Computed values

short-circuited IrAl(110)/wurtzite AlN(0001)/IrAl(110) capacitor, 8 cation planes thick, CsCl-type IrAl strained to fit the film, abrupt single-domain model, polarized from bottom to top, with one N moved from the film's outermost layer into the electrode at the bottom interface, one per 83 Å², neutral cell, planes counted from the interface that the polarization points away from | r²SCAN+rVV10 (remark: not checked against measurements; the electrode is strained by up to 5.8%; an electrode reconstructed; the defect may be spread over several sites) | local band energy relative to EF in cation plane 1, with the defect minus without -0.28 eV | local band energy relative to EF in cation plane 2, with the defect minus without -0.32 eV | local band energy relative to EF in cation plane 3, with the defect minus without -0.26 eV | local band energy relative to EF in cation plane 4, with the defect minus without -0.21 eV | local band energy relative to EF in cation plane 5, with the defect minus without -0.15 eV | local band energy relative to EF in cation plane 6, with the defect minus without -0.10 eV